Simulation summary

Crystal  Case  Functional  Remark  Activation energy from the adsorbed state [eV]  ETS relative to the separated reactants [eV]  E(TS) − E(adsorbed products) [eV]  Effective barrier with desorption included (largest climb from any state to a later one along the reaction path) [eV]
SiO2(101) (α-cristobalite, 4.9 single silanols/nm²)  reaction O-H* + SiMe(OMe)3 + MeNH2 → O-SiMe(OMe)2* + MeOH + MeNH2 (first ligand exchange), in-plane supercell area of 1.63 nm²  RPBE//r²SCAN+rVV10  r2SCAN+rVV10 missed its lab check on barriers  1.21  0.72  0.65  1.21